DFT results

Sc3MgRu2 (P4/mmm) / r2SCAN / width of the hyperbolic range of photon energy: 0.00 eV / chroma C*: 3 / lightness L*: 74 / redness a*: 1 / yellowness b*: 2 / least plasma energy over polarisations: 4.47 eV
Cu2SiSe2S (Cmc21) / B3LYP / static dielectric constant: 9.8
Mg3MnRh4 (Pmmm) / r2SCAN / largest atomic moment: 3.75 μB / magnetisation: 0.00 T / size of the spin polarisation at Fermi level: 0.00 % / lead of parallel spins over the best other order: -11 meV per magnetic atom
KSi3As3 (Pbam) / the Wannier-Mott model (on r2SCAN's masses and permittivity) (remark: by the Wannier-Mott model) / calculated binding energy of the exciton that the optical gap counts: 0.10 eV
NiRu3Ga4 (Im-3m) / r2SCAN+rVV10 / density: 10.22 g/cm³ / energy above competing phases: 13 meV/atom / cohesive energy: 5.03 eV/atom / states at Fermi level: 0.47 per eV per atom
Cu2Se3 (Pmma) / phonons alone in r2SCAN, at 300 K / mean free path of electrons at 300 K in r2SCAN: 2.6 nm
Ca4Al2Si2O11 (C2/c) / r2SCAN+rVV10 / formation energy: -3.35 eV per atom
La3ZnO (Pm-3m) / r2SCAN+rVV10 / formation energy: -1.37 eV per atom
Mg2CdTeSe2 (Cmc21) / AMSET without the carriers' screening of phonons (r2SCAN's bands fitted to HSE06's, with spin-orbit coupling) / share of polar phonons in the pure crystal's scattering of holes at 900 K: 94 % / ratio of the best axis's peak power factor with holes at 900 K by AMSET to the worst axis's at that doping: 3.1 / peak power factor with holes at 900 K by AMSET along the best axis: 6.0 μW/(cm K²) / conductivity with 10¹⁹ holes per cm³ at 900 K by AMSET: 2 S/cm / mobility with 10¹⁹ holes per cm³ at 900 K by AMSET: 1 cm²/(V s)
Hf5O2(22-1) slab (C2/c) / r2SCAN / surface energy: 1.95 J/m²
K2NaCl3 (P-3m1) / a photodiode's simulation (drift-diffusion, with HSE06's gap and AMSET on r2SCAN's bands) (remark: for evenly absorbed light, since the calculation absorbs none) / saturation current density: 41.7 A/cm²
Tl2CuAsO4 (P21) / r2SCAN+U+rVV10 / density: 7.75 g/cm³ / energy above competing phases: 14 meV/atom